DFT results

| Crystal | Space group | Case | Functional | Result |
|---|---|---|---|---|
| Cs3RbO2 | R-3m | - | HSE06 | calculated direct gap E$_g$^dir 2.15 eV |
| LaGaWO$_6$ | P312 | wavelength: 1064 | crystal optics for second-harmonic generation (r2SCAN's bands, shifted to HSE06's gap) | Δn at 1064 nm 0.103; shortest phase-matched second-harmonic wavelength 394 nm |
| CsGaO$_2$ | Cmc2$_1$ | - | r²SCAN | V/N 21 Å3/atom |
| NASICON-type Na$_4$Zr$_2$Si$_3$O$_{12}$ | - | - | r²SCAN | total (electronic + ionic) dielectric constant 12 |